CsLuZnS3 in Cmcm by r²SCAN => volumetric mass density 4.90 g/cm³, energy relative to competing phases -31 meV atom⁻¹, cohesive energy E_c 4.31 eV per atom
SrCaYRuO6 in Pc by r²SCAN => V/N 13.2 A^3/atom
ZnMnTi2O6 in R3, neutral titanium vacancy defect by r²SCAN+U => ΔM_tot per vacancy 2 Bohr magnetons
Hf4CoBi2 in I4/mcm by r²SCAN => volumetric mass density 12.64 g/cm³, energy relative to competing phases -34 meV atom⁻¹, cohesive energy E_c 5.29 eV per atom, D(E_F) 0.42 per eV per atom